Calculated properties

Crystal	Symmetry	System	Functional	Remark	Result
A-type scandium(III) oxide	-	+3.6% [11-20] uniaxial strain	PET-MAD-S 1.6 (machine-learned potential)	-	energy relative to the unstrained cell 1.703 meV/atom; uniaxial stress, positive in tension 1.808 GPa
Mg2ZnO3	P-3m1	-1.2% [0001] uniaxial strain	r²SCAN	without LO-TO splitting	top optical phonon 639 cm-1